Calculated properties

Crystal & Symmetry & Functional & Size of the bipolar splitting [eV] \\
\hline
CoFe$_3$Al$_2$O$_8$ & C222$_1$ & r²SCAN+U & 1.44 \\